DFT results

[r²SCAN] HfZrH₄ (space group #74): unit-cell edge length a = 6.453 angstrom, b-axis length = 10.25 angstrom, lattice parameter c = 6.460 angstrom
[PBEsol] ZrTiC₂ (space group #166), magnesium replacing titanium, 1 in every 7 substituted: unit-cell edge length a = 3.200 angstrom, lattice parameter c = 15.49 angstrom, mean dopant-site bond length (CN = 6) = 2.298 angstrom, volume change per atom = 1.177 %
[PBE] Ca₂Mg₃Si (space group #166): unit-cell edge length a = 5.934 angstrom, lattice parameter c = 14.71 angstrom
[PBE] Cu₃Se₂ (space group #8), chlorine replacing selenium, 1 in every 12 substituted: unit-cell edge length a = 9.050 angstrom, b-axis length = 9.101 angstrom, lattice parameter c = 4.379 angstrom, mean dopant-site bond length (CN = 6) = 2.650 angstrom, volume change per atom = 0.714 %
[PBEsol] RhCuAl2 (space group P4/mmm), Hg substituting for Al, 1 in 16: unit-cell edge length a = 2.974 angstrom, lattice parameter c = 5.999 angstrom, mean dopant-site bond length (CN = 8) = 2.708 angstrom, volume change per atom = 1.643 %
[rev-vdW-DF2] SnNbS₄ (space group #156), aluminum replacing niobium, 1 in every 4 substituted: unit-cell edge length a = 3.558 angstrom, lattice parameter c = 11.74 angstrom, mean dopant-site bond length (CN = 6) = 2.453 angstrom, volume change per atom = 1.117 %
[PBE] ZrN, (101̄0)-oriented slab, ca. 8 Å thick: unit-cell edge length a = 3.194 angstrom, b-axis length = 5.495 angstrom, mean nearest-neighbor separation = 2.243 angstrom, thickness excluding van der Waals radii = 6.912 angstrom
[PBEsol] NiSc (space group #123), platinum replacing nickel, biaxial ε∥ = +3% on (001), 25% Pt: unit-cell edge length a = 3.218 angstrom
[PBEsol] K₂NaCl₃ (space group #164), selenium replacing chlorine (next to 6 K), 1 in every 12 substituted: unit-cell edge length a = 4.244 angstrom, lattice parameter c = 10.74 angstrom, mean dopant-site bond length (CN = 6) = 3.199 angstrom, volume change per atom = 1.644 %
[PBE] MgPtO₂ (space group #166): unit-cell edge length a = 2.969 angstrom, lattice parameter c = 18.36 angstrom
[PBE] alpha-MoSi₂: unit-cell edge length a = 3.219 angstrom, lattice parameter c = 7.880 angstrom, density = 6.185 g cm⁻³, mean nearest-neighbor separation = 2.607 angstrom, minimum atomic pair distance r_min = 2.600 angstrom; vs measured: a = 3.19, c = 7.83 Å (C11b), density = 6.2 g/cm³ (pore-free)
[PBEsol] SnC (space group #186): unit-cell edge length a = 3.556 angstrom, lattice parameter c = 11.62 angstrom